With HSE06-D3(BJ)//r²SCAN+rVV10, we obtain for an inhibitor layer of bis(dimethylamino)dimethylsilane (bound by SiMe2(NMe2)2 + H* → SiC4H12N* + C2H7N) on methyl-terminated amorphous SiO2 with residual OH (2.8 Si-CH3 and 1.4 OH per nm²), a model of SiOCH (1.45 nm² periodic slab model) (remark: r2SCAN+rVV10 missed its lab check on layers' densities and losses; another form might fill its gaps; one patch of a glass that a learned potential made; the slab may have a lower form) a θ_sat, until sites run out or further molecules gain over 0.5 eV less than the first of 0.7 molecules per nm².
With ωB97M-V//r²SCAN+rVV10, we obtain for an inhibitor layer of CF3COOH (bound by CF3COOH + OH* → C2O2F3* + H2O) on a-Al2O3 with a surface OH coverage of 7.2 per nm² (1.11 nm² periodic slab model) (remark: r2SCAN+rVV10 missed its lab check on layers' densities and losses; one patch of a glass that a learned potential made; the slab has a lower form) a θ_sat, until sites run out or further molecules gain over 0.9 eV less than the first of 3.6 molecules per nm².
With r²SCAN+rVV10, we obtain for an inhibitor layer of (dimethylamino)trimethylsilane (bound by SiMe3(NMe2) → SiC5H14N* + ½ H2) on Mo (110), bare (1.54 nm² periodic slab model) (remark: this method missed its lab check on layers' densities and losses) a θ_sat, until sites run out or further molecules gain over 1.1 eV less than the first of 2.0 molecules per nm².
With ωB97M-V//r²SCAN+rVV10, we obtain for an inhibitor layer of iodoethane (bound by EtI → C2H5* + I*) on a-HfO2 with a surface OH coverage of 6.7 per nm² (1.19 nm² periodic slab model) (remark: r2SCAN+rVV10 missed its lab check on layers' densities and losses; one patch of a glass that a learned potential made) a θ_sat, until sites run out or further molecules gain over 0.5 eV less than the first of 1.7 molecules per nm².
Calculations on an inhibitor layer of thiophene (bound by thiophene → C4H3S* + ½ H2) on clean TiN(100) surface (1.78 nm² periodic slab model) with rev-vdW-DF2//r²SCAN+rVV10 (remark: r2SCAN+rVV10 missed its lab check on layers' densities and losses; its electronic state is in doubt; this layer may not form) yield a θ_sat, until sites run out or further molecules gain over 0.5 eV less than the first of 3.9 molecules per nm².